DFT results

At the r2SCAN level, Cu2InAlS4 [I-4] shows an ε∞ (r2SCAN) of 6.82.
According to r2SCAN, Hg6SiAs2S2F6 [P3m1, trigonal] has an ε∞ (r2SCAN) of 4.84.
According to r2SCAN, LaSiBO5 [P31, trigonal] has an ε∞ (r2SCAN) of 3.27.
At the r2SCAN level, LiLaMo6Se6S2 [P1] shows an ε∞ (r2SCAN) of 12.75.
According to r2SCAN, beryllium gallium aluminum oxide (Be4Ga5Al3O16) [P-1, triclinic] has an ε∞ (r2SCAN) of 3.39.
At the r2SCAN level, Ba5SrMg2Si4O16 [P2, monoclinic] shows an ε∞ (r2SCAN) of 3.24.
At the r2SCAN level, Cd2Zn2PSeSBr [P2221] shows an ε∞ (r2SCAN) of 6.03.
According to r2SCAN, Sr5Ta4O15 [P-3m1] has an ε∞ (r2SCAN) of 4.22.
According to r2SCAN, β-Mg2SiO4 has an ε∞ (r2SCAN) of 2.87.
At the r2SCAN level, orthorhombic perovskite ScAlO3 shows an ε∞ (r2SCAN) of 4.11.
At the r2SCAN level, Sr2CuGa2P3 [P-6m2] shows an ε∞ (r2SCAN) of 10.68.
According to r2SCAN, Bi2ZrO4Se [P4/mmm, tetragonal] has an ε∞ (r2SCAN) of 9.45.
At the r2SCAN level, Be3CdPo4 [I-42m, tetragonal] shows an ε∞ (r2SCAN) of 9.04.
According to r2SCAN, HgScAlSiO6 [C2, monoclinic] has an ε∞ (r2SCAN) of 3.68.
At the r2SCAN level, LiAg2SbS4 [I-4, tetragonal] shows an ε∞ (r2SCAN) of 6.50.
At the r2SCAN level, RbKSi2 [P-42c] shows an ε∞ (r2SCAN) of 5.31.
According to r2SCAN, chalcopyrite CuGaS2 has an ε∞ (r2SCAN) of 7.42. Experimentally, CuGaS2 (I-42d) has an electronic permittivity of 6.15 (298 K).
At the r2SCAN level, SiC [P3m1, trigonal] shows an ε∞ (r2SCAN) of 6.95. As measured, SiC (zincblende, F-43m) has an electronic permittivity of 6.48.
According to r2SCAN, Sb8O9 [R3m] has an ε∞ (r2SCAN) of 5.27.
At the r2SCAN level, Cs2GaTaSe5 [C2] shows an ε∞ (r2SCAN) of 5.92.
According to r2SCAN, cadmium beryllium telluride (CdBe3Te4) [I-42m, tetragonal] has an ε∞ (r2SCAN) of 7.16.
At the r2SCAN level, TiGeO4 [Cmmm] shows an ε∞ (r2SCAN) of 5.38.
According to r2SCAN, Li3Ca2PN4 [P-3m1] has an ε∞ (r2SCAN) of 4.86.
At the r2SCAN level, Ga5Al3SiO14 [R3, rhombohedral] shows an ε∞ (r2SCAN) of 3.36.